Calculated properties

When an O atom (neighbours Zn at 2.03 Å (which has 4 O), Zn at 2.03 Å (4 O), In at 2.15 Å (5 O), In at 2.15 Å (4 O); 3.0 Å from the defect) at an O vacancy (charge +1; the missing O was bonded to 3 In and 1 Zn; nearest metals In at 2.3 Å, Zn at 2.5 Å, In at 2.5 Å, In at 2.6 Å and In at 3.0 Å) in amorphous oxide with a metal composition of In:Ga:Zn = 1:3:6 is calculated with HSE06 on r2SCAN geometries (remark: a learned potential made the glass; it may ionize in a larger cell; this form is never the stable one in HSE06), the net s spin on the atom (in its PAW sphere) is 0.017 electrons and the net p spin on the atom (in its PAW sphere) is 0.056 electrons.

We ran LAK on r2SCAN geometries on a Ga atom (neighbours O at 1.86, 1.93, 1.98 and 1.99 Å; nearest metal Ga at 2.83 Å; 1.75 Å from the defect) with the most spin in its sphere at an O vacancy (charge +1; the missing O was bonded to 1 Ga and 2 Zn; nearest metals Ga at 1.8 Å, Zn at 2.1 Å, Zn at 2.3 Å, Zn at 3.2 Å and Ga at 3.4 Å) in amorphous Ga-Zn oxide (Ga:Zn = 1:2) (remark: a learned potential made the glass; it may ionize in a larger cell; this form is never the stable one in HSE06) and found that its net s spin on the atom (in its PAW sphere) is 0.078 electrons, its net p spin on the atom (in its PAW sphere) is 0.053 electrons and its net d spin on the atom (in its PAW sphere) is 0.007 electrons.

When a Zn atom (neighbours O at 1.92, 1.95 and 1.96 Å; nearest metal Zn at 2.53 Å; 2.19 Å from the defect) with the most spin in its sphere at an O vacancy (charge +1; the missing O was bonded to 5 Zn; nearest metals Zn at 2.2 Å, Zn at 2.2 Å, Zn at 2.3 Å, Zn at 2.4 Å and Zn at 2.7 Å) in amorphous ternary oxide containing gallium and zinc in a mole ratio of 1 to 5 is calculated with LAK on r2SCAN geometries (remark: a learned potential made the glass; it may ionize in a larger cell; this form is never the stable one in HSE06), the net s spin on the atom (in its PAW sphere) is 0.054 electrons, the net p spin on the atom (in its PAW sphere) is 0.050 electrons and the net d spin on the atom (in its PAW sphere) is 0.007 electrons.

When an In atom (neighbours O at 2.07, 2.10, 2.11, 2.12 and 2.24 Å; nearest metal Ga at 2.84 Å; 5.09 Å from the defect) at an O vacancy (charge +1; the missing O was bonded to 1 In and 2 Ga; nearest metals In at 1.8 Å, Ga at 1.8 Å, Ga at 2.8 Å, Ga at 3.2 Å and Zn at 3.6 Å) in InGaZnO₄ (amorphous, low density, 4.75 g/cm³) is calculated with DFT-r2SCAN (remark: a learned potential made the glass; this form is never the stable one in HSE06), the net s spin on the atom (in its PAW sphere) is 0.007 electrons, the net p spin on the atom (in its PAW sphere) is 0.005 electrons and the net d spin on the atom (in its PAW sphere) is 0.001 electrons.

When a Zn atom (neighbours O at 1.91, 1.95, 2.05 and 2.09 Å; nearest metal Ga at 2.85 Å; 5.24 Å from the defect) at an O vacancy holding one H (charge 0; as H on metal; the missing O was bonded to 2 Ga and 1 Zn; nearest metals Ga at 1.7 Å, Ga at 2.1 Å, Zn at 2.2 Å, Ga at 3.1 Å and Ga at 3.3 Å) in amorphous ternary oxide containing gallium and zinc in a mole ratio of 2 to 1 is calculated with HSE06 on r2SCAN geometries (remark: a learned potential made the glass; it may ionize in a larger cell; this form is never the stable one in HSE06), the net s spin on the atom (in its PAW sphere) is 0.004 electrons, the net p spin on the atom (in its PAW sphere) is 0.003 electrons and the net d spin on the atom (in its PAW sphere) is 0.002 electrons.

We ran LAK on r2SCAN geometries on a Ga atom (neighbours O at 1.83, 1.84, 1.86 and 1.91 Å; nearest metal Zn at 3.05 Å; 2.6 Å from the defect) at interstitial H (charge 0; as H on metal; nearest metals Zn at 1.8 Å, Ga at 2.6 Å, Ga at 2.7 Å, Ga at 2.8 Å and Ga at 2.9 Å) in amorphous ternary oxide containing gallium and zinc in a mole ratio of 1 to 1 (remark: a learned potential made the glass; this form is never the stable one in HSE06) and found that its net s spin on the atom (in its PAW sphere) is -0.002 electrons, its net p spin on the atom (in its PAW sphere) is -0.003 electrons and its net d spin on the atom (in its PAW sphere) is -0.001 electrons.

We ran LAK on r2SCAN geometries on a Ga atom (neighbours O at 1.81, 1.84, 1.85 and 1.87 Å; nearest metal Ga at 2.76 Å; 4.87 Å from the defect) at an O vacancy (charge +1; the missing O was bonded to 2 Ga; nearest metals Ga at 1.9 Å, Ga at 2.9 Å, Ga at 3.1 Å, Ga at 3.4 Å and Ga at 3.5 Å) in amorphous Ga₂O₃ (remark: a learned potential made the glass; this form is never the stable one in HSE06) and found that its net s spin on the atom (in its PAW sphere) is 0.001 electrons, its net p spin on the atom (in its PAW sphere) is 0.001 electrons and its net d spin on the atom (in its PAW sphere) is 0.001 electrons.

We ran LAK on r2SCAN geometries on a Ga atom (neighbours O at 1.84, 1.88 and 1.88 Å; nearest metal Ga at 2.80 Å; 1.82 Å from the defect) with the most spin in its sphere at an O vacancy (charge +1; the missing O was bonded to 1 In and 2 Ga; nearest metals Ga at 1.8 Å, Ga at 2.0 Å, In at 2.1 Å, Ga at 3.6 Å and Ga at 3.6 Å) in amorphous ternary oxide containing indium and gallium in a mole ratio of 1 to 5 (remark: a learned potential made the glass; this form is never the stable one in HSE06) and found that its net s spin on the atom (in its PAW sphere) is 0.095 electrons, its net p spin on the atom (in its PAW sphere) is 0.096 electrons and its net d spin on the atom (in its PAW sphere) is 0.005 electrons.

When a Zn atom (neighbours O at 1.90, 1.98, 1.98 and 2.05 Å; nearest metal Zn at 2.93 Å; 2.38 Å from the defect) at interstitial H (charge 0; as H on metal; nearest metals Zn at 1.8 Å, Zn at 2.4 Å, Zn at 2.4 Å, Zn at 2.7 Å and Zn at 3.1 Å) in amorphous oxide with a metal composition of In:Ga:Zn = 1:1:2 is calculated with HSE06 on r2SCAN geometries (remark: a learned potential made the glass; this form is never the stable one in HSE06), the net s spin on the atom (in its PAW sphere) is -0.003 electrons, the net p spin on the atom (in its PAW sphere) is -0.003 electrons and the net d spin on the atom (in its PAW sphere) is 0.010 electrons.

We ran DFT-r2SCAN on an H atom (neighbours In at 1.85 Å (which has 4 O), In at 1.94 Å (4 O); nearest O at 2.70 and 2.71 Å) at an O vacancy holding one H (charge 0; as H on metal; the missing O was bonded to 3 In; nearest metals In at 1.9 Å, In at 2.1 Å, Ga at 3.2 Å, In at 3.3 Å and In at 3.5 Å) in amorphous ternary oxide containing indium and gallium in a mole ratio of 1 to 1 (remark: a learned potential made the glass; it may ionize in a larger cell; this form is never the stable one in HSE06) and found that its net s spin on the atom (in its PAW sphere) is 0.002 electrons.

We ran DFT-r2SCAN on an In atom (neighbours O at 2.00, 2.05, 2.06 and 2.07 Å; nearest metal Zn at 2.79 Å; 4.63 Å from the defect) at an O vacancy (charge +1; the missing O was bonded to 2 In and 2 Zn; nearest metals In at 2.0 Å, Zn at 2.1 Å, Zn at 2.3 Å, In at 2.8 Å and Zn at 3.2 Å) in amorphous oxide with a metal composition of In:Ga:Zn = 1:3:2 (remark: a learned potential made the glass; this form is never the stable one in HSE06) and found that its net s spin on the atom (in its PAW sphere) is 0.002 electrons, its net p spin on the atom (in its PAW sphere) is 0.001 electrons and its net d spin on the atom (in its PAW sphere) is 0.000 electrons.

We ran HSE06 on r2SCAN geometries on an In atom (neighbours O at 2.03, 2.09, 2.13, 2.16 and 2.23 Å; H at 2.03 Å; nearest metal In at 3.17 Å; 2.03 Å from the defect) at interstitial H (charge 0; as H on metal; nearest metals In at 2.0 Å, In at 2.1 Å, Zn at 3.1 Å, In at 3.2 Å and In at 3.5 Å) in amorphous In-Zn oxide (In:Zn = 5:1) (remark: a learned potential made the glass; the structure isn't a minimum in HSE06; this form is never the stable one in HSE06) and found that its net s spin on the atom (in its PAW sphere) is -0.013 electrons, its net p spin on the atom (in its PAW sphere) is -0.005 electrons and its net d spin on the atom (in its PAW sphere) is 0.021 electrons.